Calculated properties

r2SCAN+U predicts that mcbirneyite (copper(II) orthovanadate) has a MFP above which phonons contribute half of κ$_{L}$ at room temperature from the Boltzmann transport equation with r²SCAN+U of 6.7 nm and a Γ$_{4ph}$/Γ$_{total}$ of heat-carrying phonons at room temperature (r2SCAN+U, BTE) of 22.7 %. r2SCAN+U predicts that VCaSi$_{2}$O$_{6}$ in C2/c, no. 15 has a MFP above which phonons contribute half of κ$_{L}$ at room temperature from the Boltzmann transport equation with r²SCAN+U of 24.6 nm, a Γ$_{4ph}$/Γ$_{total}$ of heat-carrying phonons at room temperature (r2SCAN+U, BTE) of 10.3 % and a proportion of r2SCAN+U κ$_{lat}$ remaining with grain-boundary scattering in 50 nm grains at room temperature of 62.9 %. r2SCAN+U predicts that popovite (Cu$_{5}$O$_{10}$As$_{2}$) has a MFP above which phonons contribute half of κ$_{L}$ at room temperature from the Boltzmann transport equation with r²SCAN+U of 9.9 nm, a Γ$_{4ph}$/Γ$_{total}$ of heat-carrying phonons at room temperature (r2SCAN+U, BTE) of 22.0 % and a proportion of r2SCAN+U κ$_{lat}$ remaining with grain-boundary scattering in 50 nm grains at room temperature of 77.2 %. r2SCAN+U gives ilmenite-type MnMgO$_{3}$ a MFP above which phonons contribute half of κ$_{L}$ at room temperature from the Boltzmann transport equation with r²SCAN+U of 59.3 nm and a Γ$_{4ph}$/Γ$_{total}$ of heat-carrying phonons at room temperature (r2SCAN+U, BTE) of 3.8 %. r2SCAN+U gives V$_{2}$Ti$_{3}$O$_{9}$ in C2/c, no. 15 a MFP above which phonons contribute half of κ$_{L}$ at room temperature from the Boltzmann transport equation with r²SCAN+U of 44.3 nm and a Γ$_{4ph}$/Γ$_{total}$ of heat-carrying phonons at room temperature (r2SCAN+U, BTE) of 6.8 %. r2SCAN+U gives NiMnSb2O6 in C2/c a MFP above which phonons contribute half of κ$_{L}$ at room temperature from the Boltzmann transport equation with r²SCAN+U of 35.5 nm and a Γ$_{4ph}$/Γ$_{total}$ of heat-carrying phonons at room temperature (r2SCAN+U, BTE) of 3.8 %. r2SCAN+U gives BeCr$_{2}$O$_{4}$ (beryllium chromite) in Pnma, no. 62 a MFP above which phonons contribute half of κ$_{L}$ at room temperature from the Boltzmann transport equation with r²SCAN+U of 139.7 nm and a Γ$_{4ph}$/Γ$_{total}$ of heat-carrying phonons at room temperature (r2SCAN+U, BTE) of 1.0 %. r2SCAN+U predicts that NiMn$_{2}$V$_{3}$As$_{6}$O$_{24}$ in R3, no. 146 has a MFP above which phonons contribute half of κ$_{L}$ at room temperature from the Boltzmann transport equation with r²SCAN+U of 27.9 nm and a Γ$_{4ph}$/Γ$_{total}$ of heat-carrying phonons at room temperature (r2SCAN+U, BTE) of 21.3 %. r2SCAN+U gives ilmenite NiTiO3 in R-3 a MFP above which phonons contribute half of κ$_{L}$ at room temperature from the Boltzmann transport equation with r²SCAN+U of 65.8 nm and a Γ$_{4ph}$/Γ$_{total}$ of heat-carrying phonons at room temperature (r2SCAN+U, BTE) of 4.0 %. r2SCAN+U predicts that CoCaSi$_{2}$O$_{6}$ in C2/c, no. 15 has a MFP above which phonons contribute half of κ$_{L}$ at room temperature from the Boltzmann transport equation with r²SCAN+U of 22.4 nm, a Γ$_{4ph}$/Γ$_{total}$ of heat-carrying phonons at room temperature (r2SCAN+U, BTE) of 7.2 % and a r2SCAN+U isotope effect P = κ$_{pure}$/κ$_{nat}$ − 1 on the lattice thermal conductivity at room temperature of 0.46 %. r2SCAN+U gives Cr$_{2}$GeSeO$_{8}$ in Cmmm, no. 65 a MFP above which phonons contribute half of κ$_{L}$ at room temperature from the Boltzmann transport equation with r²SCAN+U of 74.3 nm and a Γ$_{4ph}$/Γ$_{total}$ of heat-carrying phonons at room temperature (r2SCAN+U, BTE) of 4.0 %. r2SCAN+U gives FeS$_{2}$O$_{6}$ (ferrous dithionate) in P$\bar{1}$, no. 2 a MFP above which phonons contribute half of κ$_{L}$ at room temperature from the Boltzmann transport equation with r²SCAN+U of 20.3 nm and a Γ$_{4ph}$/Γ$_{total}$ of heat-carrying phonons at room temperature (r2SCAN+U, BTE) of 27.1 %. r2SCAN+U gives alpha-gadolinium molybdate a MFP above which phonons contribute half of κ$_{L}$ at room temperature from the Boltzmann transport equation with r²SCAN+U of 4.3 nm, a Γ$_{4ph}$/Γ$_{total}$ of heat-carrying phonons at room temperature (r2SCAN+U, BTE) of 19.0 % and a r2SCAN+U isotope effect P = κ$_{pure}$/κ$_{nat}$ − 1 on the lattice thermal conductivity at room temperature of 0.4 %. r2SCAN+U gives Co(IO$_{3}$)$_{2}$ (cobalt iodate) in P2$_{1}$, no. 4 a MFP above which phonons contribute half of κ$_{L}$ at room temperature from the Boltzmann transport equation with r²SCAN+U of 22.8 nm and a Γ$_{4ph}$/Γ$_{total}$ of heat-carrying phonons at room temperature (r2SCAN+U, BTE) of 8.3 %. r2SCAN+U gives BaMn$_{2}$P$_{2}$O$_{8}$ in R$\bar{3}$, no. 148 a MFP above which phonons contribute half of κ$_{L}$ at room temperature from the Boltzmann transport equation with r²SCAN+U of 9.0 nm and a Γ$_{4ph}$/Γ$_{total}$ of heat-carrying phonons at room temperature (r2SCAN+U, BTE) of 11.8 %. r2SCAN+U gives ordered inverse spinel manganese orthotitanate a MFP above which phonons contribute half of κ$_{L}$ at room temperature from the Boltzmann transport equation with r²SCAN+U of 95.2 nm, a Γ$_{4ph}$/Γ$_{total}$ of heat-carrying phonons at room temperature (r2SCAN+U, BTE) of 6.0 % and a proportion of r2SCAN+U κ$_{lat}$ remaining with grain-boundary scattering in 50 nm grains at room temperature of 43.6 %. r2SCAN+U predicts that kagome-staircase nickel orthovanadate has a MFP above which phonons contribute half of κ$_{L}$ at room temperature from the Boltzmann transport equation with r²SCAN+U of 79.8 nm and a Γ$_{4ph}$/Γ$_{total}$ of heat-carrying phonons at room temperature (r2SCAN+U, BTE) of 3.0 %. r2SCAN+U gives Cu11Mn13O32 in C2/m a MFP above which phonons contribute half of κ$_{L}$ at room temperature from the Boltzmann transport equation with r²SCAN+U of 34.4 nm, a Γ$_{4ph}$/Γ$_{total}$ of heat-carrying phonons at room temperature (r2SCAN+U, BTE) of 6.0 % and a proportion of r2SCAN+U κ$_{lat}$ remaining with grain-boundary scattering in 50 nm grains at room temperature of 63.7 %. r2SCAN+U gives V$_{2}$Cu$_{5}$O$_{10}$ in P2$_{1}$/c, no. 14 a MFP above which phonons contribute half of κ$_{L}$ at room temperature from the Boltzmann transport equation with r²SCAN+U of 6.8 nm and a Γ$_{4ph}$/Γ$_{total}$ of heat-carrying phonons at room temperature (r2SCAN+U, BTE) of 21.2 %. r2SCAN+U predicts that Ti$_{2}$MnO$_{6}$ in C2/m, no. 12 has a MFP above which phonons contribute half of κ$_{L}$ at room temperature from the Boltzmann transport equation with r²SCAN+U of 28.5 nm and a Γ$_{4ph}$/Γ$_{total}$ of heat-carrying phonons at room temperature (r2SCAN+U, BTE) of 4.4 %. r2SCAN+U gives BaFe$_{2}$O$_{4}$ (barium monoferrite) in Cmc2$_{1}$, no. 36 a MFP above which phonons contribute half of κ$_{L}$ at room temperature from the Boltzmann transport equation with r²SCAN+U of 39.7 nm, a Γ$_{4ph}$/Γ$_{total}$ of heat-carrying phonons at room temperature (r2SCAN+U, BTE) of 8.2 % and a proportion of r2SCAN+U κ$_{lat}$ remaining with grain-boundary scattering in 50 nm grains at room temperature of 61.8 %. r2SCAN+U gives inverse spinel NFO in Imma, no. 74 a MFP above which phonons contribute half of κ$_{L}$ at room temperature from the Boltzmann transport equation with r²SCAN+U of 175.5 nm and a Γ$_{4ph}$/Γ$_{total}$ of heat-carrying phonons at room temperature (r2SCAN+U, BTE) of 3.7 %. r2SCAN+U gives α-trimanganese tetroxide a MFP above which phonons contribute half of κ$_{L}$ at room temperature from the Boltzmann transport equation with r²SCAN+U of 59.2 nm and a Γ$_{4ph}$/Γ$_{total}$ of heat-carrying phonons at room temperature (r2SCAN+U, BTE) of 5.0 %. r2SCAN+U gives orthorhombic gallium iron oxide a MFP above which phonons contribute half of κ$_{L}$ at room temperature from the Boltzmann transport equation with r²SCAN+U of 34.1 nm and a Γ$_{4ph}$/Γ$_{total}$ of heat-carrying phonons at room temperature (r2SCAN+U, BTE) of 9.2 %. r2SCAN+U gives alpha-manganese sulphate a MFP above which phonons contribute half of κ$_{L}$ at room temperature from the Boltzmann transport equation with r²SCAN+U of 10.4 nm and a Γ$_{4ph}$/Γ$_{total}$ of heat-carrying phonons at room temperature (r2SCAN+U, BTE) of 14.0 %. r2SCAN+U predicts that Cu$_{3}$BaO$_{4}$ in Cmmm, no. 65 has a MFP above which phonons contribute half of κ$_{L}$ at room temperature from the Boltzmann transport equation with r²SCAN+U of 9.0 nm and a Γ$_{4ph}$/Γ$_{total}$ of heat-carrying phonons at room temperature (r2SCAN+U, BTE) of 8.3 %. r2SCAN+U predicts that FeNa$_{2}$F$_{5}$ in C2/c, no. 15 has a MFP above which phonons contribute half of κ$_{L}$ at room temperature from the Boltzmann transport equation with r²SCAN+U of 7.9 nm and a Γ$_{4ph}$/Γ$_{total}$ of heat-carrying phonons at room temperature (r2SCAN+U, BTE) of 24.9 %. r2SCAN+U gives MgFeTiP$_{3}$O$_{12}$ in R3c, no. 161 a MFP above which phonons contribute half of κ$_{L}$ at room temperature from the Boltzmann transport equation with r²SCAN+U of 35.2 nm and a Γ$_{4ph}$/Γ$_{total}$ of heat-carrying phonons at room temperature (r2SCAN+U, BTE) of 15.5 %. r2SCAN+U gives MnNi$_{18}$O$_{20}$ in I4/mmm, no. 139 a MFP above which phonons contribute half of κ$_{L}$ at room temperature from the Boltzmann transport equation with r²SCAN+U of 175.0 nm and a Γ$_{4ph}$/Γ$_{total}$ of heat-carrying phonons at room temperature (r2SCAN+U, BTE) of 4.0 %. r2SCAN+U predicts that CrCaP$_{2}$O$_{7}$ in P$\bar{1}$, no. 2 has a MFP above which phonons contribute half of κ$_{L}$ at room temperature from the Boltzmann transport equation with r²SCAN+U of 7.0 nm and a Γ$_{4ph}$/Γ$_{total}$ of heat-carrying phonons at room temperature (r2SCAN+U, BTE) of 21.7 %. r2SCAN+U predicts that Ni$_{2}$Ge$_{3}$O$_{8}$ in C2/m, no. 12 has a MFP above which phonons contribute half of κ$_{L}$ at room temperature from the Boltzmann transport equation with r²SCAN+U of 102.5 nm and a Γ$_{4ph}$/Γ$_{total}$ of heat-carrying phonons at room temperature (r2SCAN+U, BTE) of 2.9 %. r2SCAN+U gives Mo$_{2}$MgLa$_{4}$O$_{12}$ in P$\bar{1}$, no. 2 a MFP above which phonons contribute half of κ$_{L}$ at room temperature from the Boltzmann transport equation with r²SCAN+U of 35.1 nm, a Γ$_{4ph}$/Γ$_{total}$ of heat-carrying phonons at room temperature (r2SCAN+U, BTE) of 6.7 % and a r2SCAN+U isotope effect P = κ$_{pure}$/κ$_{nat}$ − 1 on the lattice thermal conductivity at room temperature of 0.15 %.